DFT results

Crystal & Case & Functional & Remark & Result \\
\hline
a-InGaO (In:Ga = 1:1) & O atom (bonded to 3 In; 3.13 Å from the defect) at an O vacancy (charge 0; the missing O was bonded to 2 In and 2 Ga; nearest metals In at 2.0 Å, Ga at 2.0 Å, Ga at 2.4 Å, In at 2.9 Å and In at 3.4 Å) & r²SCAN & such values missed their lab check; a learned potential made the glass & C_Q (e²qQ/h) of ¹⁷O 4.41 MHz; EFG asymmetry parameter η 0.67 \\
amorphous phase of In-Ga-Zn-O with 1:3:6 cation stoichiometry & O atom (bonded to 1 Ga and 3 Zn; 2.93 Å from the defect) at an O vacancy holding two H (charge 0; as two H on metals; the missing O was bonded to 1 Ga and 3 Zn; nearest metals Ga at 1.6 Å, Zn at 2.1 Å, Zn at 2.2 Å, Zn at 2.7 Å and Zn at 3.4 Å) & LAK on r2SCAN geometries & such values missed their lab check; a learned potential made the glass & C_Q (e²qQ/h) of ¹⁷O -2.58 MHz \\
amorphous In-Zn oxide (In:Zn = 2:1) & O atom (bonded to 3 In at 2.07 to 2.08 Å), defect-free, quenched sample 5 & r2SCAN with semicore states & such values missed their lab check; a learned potential made the glass & C_Q (e²qQ/h) of ¹⁷O 3.49 MHz \\
amorphous Ga-Zn oxide (Ga:Zn = 1:5) & O atom (bonded to 1 Ga and 2 Zn at 1.83 to 1.96 Å), defect-free, quenched sample 5 & r2SCAN with semicore states & such values missed their lab check; a learned potential made the glass & C_Q (e²qQ/h) of ¹⁷O 4.72 MHz \\
amorphous In-Ga oxide (In:Ga = 3:1) & O atom (bonded to 3 In and 1 Ga; to 2 In and 1 Ga without the defect; 3.86 Å from the defect) at interstitial H (charge -1; as a hydroxyl; nearest metals In at 2.6 Å, In at 2.6 Å, In at 2.7 Å, In at 2.7 Å and In at 3.1 Å) & LAK on r2SCAN geometries & such values missed their lab check; a learned potential made the glass; metals trap two of the electrons, and in HSE06 such forms are almost never as stable as charge +1; includes a lasting rearrangement of the glass & C_Q (e²qQ/h) of ¹⁷O 3.36 MHz \\
amorphous phase of In-Ga-Zn-O with 4:1:1 cation stoichiometry & O atom (bonded to 1 In and 2 Zn; 3.85 Å from the defect) at interstitial H (charge +1; as a hydroxyl; nearest metals Ga at 2.7 Å, Ga at 2.7 Å, In at 2.8 Å, In at 2.8 Å and In at 3.0 Å) & r²SCAN & such values missed their lab check; a learned potential made the glass & C_Q (e²qQ/h) of ¹⁷O 5.29 MHz; EFG asymmetry parameter η 0.08 \\
amorphous phase of In-Ga-Zn-O with 2:1:3 cation stoichiometry & O atom (bonded to 2 In, 1 Ga and 1 Zn; to 1 In, 1 Ga and 1 Zn without the defect; 3.79 Å from the defect) at an O vacancy holding one H (charge +1; as H on metal; the missing O was bonded to 1 In, 1 Ga and 1 Zn; nearest metals Zn at 1.9 Å, In at 2.2 Å, In at 3.0 Å, Zn at 3.1 Å and Zn at 3.1 Å) & LAK on r2SCAN geometries & such values missed their lab check; a learned potential made the glass; includes a lasting rearrangement of the glass & C_Q (e²qQ/h) of ¹⁷O 3.18 MHz \\
amorphous phase of In-Ga-Zn-O with 3:2:1 cation stoichiometry & O atom (bonded to 2 In and 1 Ga; 2.86 Å from the defect) at an O vacancy holding one H (charge +1; as H on metal; the missing O was bonded to 4 In; nearest metals In at 2.0 Å, In at 2.2 Å, In at 2.2 Å, In at 2.3 Å and Ga at 3.3 Å) & r²SCAN & such values missed their lab check; a learned potential made the glass & C_Q (e²qQ/h) of ¹⁷O 5.22 MHz; EFG asymmetry parameter η 0.27 \\
amorphous InGaZnO4 (cooled at 3 K/ps) & O atom (bonded to 1 In, 1 Ga and 1 Zn; 3.08 Å from the defect) at an O vacancy (charge +2; the missing O was bonded to 2 In and 1 Ga; nearest metals Ga at 2.3 Å, In at 2.5 Å, Zn at 2.6 Å, In at 2.9 Å and Zn at 3.2 Å) & HSE06 on r2SCAN geometries & such values missed their lab check; a learned potential made the glass; includes a lasting rearrangement of the glass & C_Q (e²qQ/h) of ¹⁷O 4.28 MHz \\
amorphous In-Ga oxide (In:Ga = 1:2) & O atom (bonded to 3 Ga; 2.63 Å from the defect) at an O vacancy holding one H (charge -1; as H on metal; the missing O was bonded to 2 In and 1 Ga; nearest metals In at 1.9 Å, In at 1.9 Å, Ga at 1.9 Å, In at 3.3 Å and Ga at 3.5 Å) & LAK on r2SCAN geometries & such values missed their lab check; a learned potential made the glass; metals trap two of the electrons, and in HSE06 such forms are almost never as stable as charge +1 & C_Q (e²qQ/h) of ¹⁷O 4.61 MHz \\
amorphous phase of In-Ga-Zn-O with 1:2:1 cation stoichiometry & O atom (neighbours Ga at 1.77 Å (which has 3 O), Zn at 1.98 Å (4 O), In at 2.10 Å (5 O); 3.03 Å from the defect) at an O vacancy (charge 0; the missing O was bonded to 1 In and 2 Ga; nearest metals Ga at 1.6 Å, In at 1.9 Å, Ga at 2.4 Å, Zn at 2.8 Å and In at 3.6 Å) & HSE06 on r2SCAN geometries & such values missed their lab check; a learned potential made the glass & C_Q (e²qQ/h) of ¹⁷O 6.13 MHz; EFG asymmetry parameter η 0.61 \\
amorphous phase of In-Ga-Zn-O with 1:3:2 cation stoichiometry & O atom (neighbours Ga at 1.81 Å (which has 5 O), Zn at 1.87 Å (5 O), Zn at 2.01 Å (4 O); 3.03 Å from the defect) at an O vacancy holding one H (charge +1; as H on metal; the missing O was bonded to 3 Ga; nearest metals Ga at 1.8 Å, Ga at 1.8 Å, Ga at 3.3 Å, Ga at 3.4 Å and Ga at 3.4 Å) & LAK on r2SCAN geometries & such values missed their lab check; a learned potential made the glass & C_Q (e²qQ/h) of ¹⁷O -2.52 MHz; EFG asymmetry parameter η 0.61 \\
amorphous phase of In-Ga-Zn-O with 2:1:2 cation stoichiometry & O atom (bonded to 3 In and 1 Zn; 3.01 Å from the defect) at an O vacancy with one H 2.9 Å away (charge -1; as H on metal; the missing O was bonded to 2 Ga and 1 Zn; the metals nearest to the vacant site are In at 2.1 Å, In at 2.1 Å, Zn at 2.2 Å, Zn at 3.3 Å and Ga at 3.4 Å) & r²SCAN & such values missed their lab check; a learned potential made the glass; it may ionize in a larger cell; metals trap two of the electrons, and in HSE06 such forms are almost never as stable as charge +1; includes a lasting rearrangement of the glass; the sign means little, as η is near 1 & C_Q (e²qQ/h) of ¹⁷O 1.91 MHz; EFG asymmetry parameter η 0.97 \\
a-GaZnO (Ga:Zn = 2:1) & O atom (bonded to 2 Ga and 1 Zn; 3.60 Å from the defect) at an O vacancy (charge +2; the missing O was bonded to 3 Ga; nearest metals Ga at 2.5 Å, Ga at 3.3 Å, Zn at 3.3 Å, Zn at 3.4 Å and Ga at 3.5 Å) & LAK on r2SCAN geometries & such values missed their lab check; a learned potential made the glass; includes a lasting rearrangement of the glass & C_Q (e²qQ/h) of ¹⁷O 4.07 MHz \\
amorphous Ga-Zn oxide (Ga:Zn = 5:1) & O atom (bonded to 3 Ga at 1.83 to 1.89 Å) (the higher in coupling of 2 such), defect-free, quenched sample 6 & r2SCAN with semicore states & such values missed their lab check; a learned potential made the glass & C_Q (e²qQ/h) of ¹⁷O 6.15 MHz \\
amorphous In-Ga-Zn oxide (In:Ga:Zn = 5:1:3) & O atom (bonded to 2 In and 1 Ga; 3.40 Å from the defect) at an O vacancy (charge 0; the missing O was bonded to 4 In; nearest metals In at 1.8 Å, In at 1.9 Å, In at 1.9 Å, In at 3.6 Å and In at 3.7 Å) & LAK on r2SCAN geometries & such values missed their lab check; a learned potential made the glass & C_Q (e²qQ/h) of ¹⁷O 4.26 MHz \\